HSE06 run on 4H-CSi (space group P6_3mc, No. 186), pair made of a Ge atom occupying a Si lattice site and a F atom occupying a C lattice site, 4H polytype, charge 0, spin 1/2, on the hexagonal site of Si and the quasi-cubic site of C, about C1 symmetry, nucleus: Si with 4 C at 1.86 to 1.89 Å, 3.33 Å from the atom with the most spin (remark: the isotropic part lacks core polarization) finished: ²⁹Si HFC A_xx (principal value of smallest magnitude) = -39.9 MHz, intermediate-magnitude principal value of the ²⁹Si hyperfine tensor = -40.0 MHz, largest-magnitude principal component of A(²⁹Si) = -50.7 MHz
HSE06 run on diamond cubic Si, pair made of a Li interstitial defect and Au at a substitutional site, charge 0, spin 1, about C3v symmetry, nucleus: Si with 4 Si at 2.33 to 2.36 Å, 3.8 Å from the atom with the most spin, mean of 3 alike (remark: the ground state is unsure; the isotropic part lacks core polarization) finished: ²⁹Si HFC A_xx (principal value of smallest magnitude) = -5.95 MHz, intermediate-magnitude principal value of the ²⁹Si hyperfine tensor = -5.98 MHz, largest-magnitude principal component of A(²⁹Si) = -11.1 MHz